First-principles data

| crystal | symmetry | method | result | measured |
|---|---|---|---|---|
| RbLiZnO2 | P3m1 | r²SCAN | mass density 4.680 g/cm3; average nearest-neighbour interatomic distance 2.148 Å; a 3.392 Å; length of lattice vector c 6.757 Å; mean bond length between the Rb site and its 18 nearest neighbours 3.171 Å | - |
| monoclinic CaIn₄BiSb | Cm | GGA-PBEsol | mass density 7.374 g/cm3; average nearest-neighbour interatomic distance 3.191 Å; a 10.97 Å; unit-cell parameter b 4.351 Å; length of lattice vector c 8.000 Å; angle β between the conventional lattice vectors a and c 101.9 ° | - |
| CaYAuTe3 | Cmcm | r²SCAN | mass density 6.658 g/cm3; average nearest-neighbour interatomic distance 2.900 Å; a 4.282 Å; unit-cell parameter b 14.47 Å; length of lattice vector c 11.41 Å; average distance from Au to its 4 nearest neighbors 2.781 Å | - |
| Nb10AgAu | C2/m | GGA-PBEsol | mass density 9.812 g/cm3; average nearest-neighbour interatomic distance 2.786 Å; a 6.770 Å; unit-cell parameter b 9.205 Å; length of lattice vector c 6.910 Å; angle β between the conventional lattice vectors a and c 104.1 ° | - |
| tetragonal NbVC | P4/nmm | r²SCAN | mass density 7.075 g/cm3; average nearest-neighbour interatomic distance 2.054 Å; a 3.167 Å; length of lattice vector c 7.296 Å; average distance from the V site to its first coordination shell 1.992 Å | - |
| monoclinic Ag₂InAlS₂Se₂ | C2 | HSE | mass density 4.870 g/cm3; average nearest-neighbour interatomic distance 2.407 Å; a 8.405 Å; unit-cell parameter b 11.14 Å; length of lattice vector c 5.889 Å; angle β between the conventional lattice vectors a and c 134.2 ° | - |
| rhombohedral MgCdZn₂Te₄ | R3m | r²SCAN | mass density 5.131 g/cm3; average nearest-neighbour interatomic distance 2.706 Å; a 4.451 Å; length of lattice vector c 44.02 Å; mean bond length between the Te site and its 4 nearest neighbours 2.736 Å | - |
| tetragonal CuAuZnGeS₄ | I4̄ | r²SCAN | mass density 5.521 g/cm3; average nearest-neighbour interatomic distance 2.303 Å; a 5.405 Å; length of lattice vector c 10.85 Å; average distance from Cu to its 4 nearest neighbors 2.315 Å; average distance from Au to its 4 nearest neighbors 2.475 Å | - |
| rhombohedral RbIn₂BiI₆ | R3 | HSE | mass density 4.252 g/cm3; average nearest-neighbour interatomic distance 3.223 Å; a 8.708 Å; length of lattice vector c 22.94 Å; mean bond length between the Rb site and its 6 nearest neighbours 3.724 Å | - |
| triclinic Be₂Zn₃CdS₄Te₂ | P1 | r²SCAN | mass density 4.622 g/cm3; average nearest-neighbour interatomic distance 2.277 Å; a 6.747 Å; unit-cell parameter b 6.780 Å; length of lattice vector c 6.784 Å; average distance from S to its 4 nearest neighbors 2.328 Å | - |
| hexagonal YPdIn | P6̄2m | r²SCAN | mass density 7.890 g/cm3; average nearest-neighbour interatomic distance 2.874 Å; a 7.697 Å; length of lattice vector c 3.817 Å; average distance from Pd to its 9 nearest neighbors 2.945 Å | a = 7.649, c = 3.819 Å (Fe2P type) |
| tetragonal MgCu₄Zn₂Ga | P4/mmm | r²SCAN | mass density 7.564 g/cm3; average nearest-neighbour interatomic distance 2.553 Å; a 4.155 Å; length of lattice vector c 6.090 Å; mean bond length between the Cu site and its 12 nearest neighbours 2.693 Å | - |
| monoclinic InAlTe₂ | C2/m | r²SCAN | mass density 4.252 g/cm3; average nearest-neighbour interatomic distance 2.765 Å; a 11.87 Å; unit-cell parameter b 6.556 Å; length of lattice vector c 7.975 Å; angle β between the conventional lattice vectors a and c 92.34 ° | - |
| trigonal Ti₅MoC₃N₃ | P3m1 | r²SCAN | mass density 5.801 g/cm3; average nearest-neighbour interatomic distance 2.130 Å; a 3.022 Å; length of lattice vector c 14.96 Å; mean bond length between the Mo site and its 6 nearest neighbours 2.178 Å | - |
| CdMgTe2 | P4/mmm | r²SCAN | mass density 5.944 g/cm3; average nearest-neighbour interatomic distance 3.013 Å; a 4.261 Å; length of lattice vector c 6.031 Å; mean bond length between the Te site and its 6 nearest neighbours 3.014 Å | - |
| Y3ScC2S2 | P3m1 | r²SCAN | mass density 4.550 g/cm3; average nearest-neighbour interatomic distance 2.550 Å; a 3.648 Å; length of lattice vector c 12.66 Å; mean bond length between the S site and its 6 nearest neighbours 2.806 Å | - |